a-Y₂O₃-coated a-SiO₂, O atom (bonded to 4 Y at 2.21 to 2.25 Å; 1.3 Å into the amorphous Y2O3 from the interface) in a stack by PBEsol ΔSCF on HSE06 geometries (remark: atoms' shifts narrowly missed their lab check; one small model of the interface) → O 1s CLS vs. mean BE inside a-Y₂O₃ 0.40 eV, initial-state shift ΔE_B of the O 1s level relative to its mean in the interior of the amorphous Y₂O₃ 0.14 eV, electronic relaxation contribution to the O 1s BE shift from the average over interior oxygen atoms of the amorphous Y₂O₃ 0.26 eV
amorphous-phase InGaZnO₄, O atom (neighbours Ga at 1.88 Å (which has 5 O), Zn at 2.10 Å (5 O), In at 2.14 Å (5 O), In at 2.35 Å (5 O); 2.62 Å from the defect) at an O vacancy (charge 0; the missing O was bonded to 3 In and 1 Zn; nearest metals Zn at 1.6 Å, In at 2.0 Å, In at 2.3 Å, In at 2.5 Å and Zn at 3.0 Å) by HSE06 ΔSCF on r²SCAN geometries (remark: not checked against measurements; a learned potential made the glass) → O 1s core-level binding energy shift relative to the O average in the defect-free film -0.06 eV
orthorhombic-phase Hf₀.₅Zr₀.₅O₂ with TiN(111) top and bottom electrodes, O atom (bonded to 2 Zr at 2.14 to 2.37 Å and 2 Hf at 2.14 to 2.15 Å; 3.3 Å from the defect's centre; 3.9 Å into the orthorhombic Hf0.5Zr0.5O2 from the electrode's outer plane that the polarization points away from) at N on O's site (1.4 Å outside the electrode's outer plane that the polarization points away from) in a stack by r²SCAN ΔSCF (remark: atoms' shifts narrowly missed their lab check; one small model of the interface; the stack's own moments are left out; the shift's zero is unsure by a few tenths of an eV) → core-level O 1s binding-energy shift (relative to the mean line 3 to 5.5 Å from the metal in the orthorhombic Hf0.5Zr0.5O2 without the defect) 0.10 eV
a-ZrO₂-coated a-Al₂O₃, O atom (bonded to 1 H at 0.96 Å and 3 Zr at 2.21 to 2.40 Å; bonded to the added H; 0.5 Å into the amorphous ZrO2 from the interface) at interstitial H (charge +1; at the interface) in a stack by r²SCAN ΔSCF on HSE06 geometries (remark: atoms' shifts narrowly missed their lab check; one small model of the interface) → O 1s chemical shift relative to the same atom in the absence of the defect 2.64 eV
rutile SnO₂, vacancy–zinc complex (V_O–Zn_Sn), charge 0, atom: O with 2 Sn at 2.00 to 2.02 Å and 1 Zn at 2.10 Å, 2.1 Å from the defect by PBEsol ΔSCF on r²SCAN geometries (remark: such values missed their lab check) → O 1s XPS chemical shift relative to the defect-free host -0.80 eV
a-InGaZnO (In:Ga:Zn = 3:1:2), O atom (neighbours Zn at 1.88 Å (which has 4 O), Zn at 1.91 Å (4 O), In at 2.14 Å (6 O)), defect-free, melt-quenched sample 2 by HSE06 ΔSCF on r²SCAN geometries (remark: not checked against measurements; a learned potential made the glass) → O 1s core-level binding energy shift relative to the O average in the defect-free film -0.24 eV
indium gallium oxide (amorphous, 1 In per 1 Ga), hydroxyl's O at interstitial H (charge -1; with two electrons trapped on metals) by HSE06 ΔSCF on r²SCAN geometries (remark: a learned potential made the glass; without the cell's charged background, about 0.2 eV higher per unit of positive charge; some sites may ionize in a larger cell; some sites aren't minima in HSE06; most sites include a lasting rearrangement of the glass; most sites are probably less stable than at charge +1) → site-averaged O 1s CLS (16 sites, site BE minus mean O BE in the defect-free film) 0.92 eV, lowest O 1s core-level shift among 16 sites, relative to the mean O 1s binding energy of the defect-free film 0.26 eV, O 1s BE shift vs. the defect-free film's O mean (highest of 16 sites) 2.24 eV, O 1s core-level binding energy shift relative to the O average in the defect-free film, averaged over the 3 sites bonded to 2 In and 1 Ga 0.99 eV, site-averaged O 1s CLS in 3-fold indium coordination (4 sites, site BE minus mean O BE in the defect-free film) 0.92 eV, O 1s core-level binding energy shift relative to the O average in the defect-free film, averaged over the 3 sites bonded to 1 In and 1 Ga 0.91 eV
a-HfO₂-coated a-SiO₂, O atom (bonded to 2 Si at 1.71 to 1.77 Å and 1 Hf at 2.13 Å; 1.5 Å from the defect's centre; 0.7 Å into the amorphous SiO2 from the interface) at an O vacancy (charge +2; 0.3 Å into the amorphous HfO2 from the interface) in a stack by HSE06 ΔSCF (remark: atoms' shifts narrowly missed their lab check; one small model of the interface; includes a wider rearrangement of the stack; atoms move off their sites) → O 1s chemical shift relative to the same atom in the absence of the defect 3.52 eV